Computed values

r2SCAN, Reuss's bound at 300 K gives La3Ni2B2N3 [No. 139] a bulk modulus (Reuss bound) at 300 K calculated with r²SCAN of 144.7 GPa.
r2SCAN, Reuss's bound at 300 K predicts that LuNbC2 [No. 166] has a bulk modulus (Reuss bound) at 300 K calculated with r²SCAN of 213.6 GPa.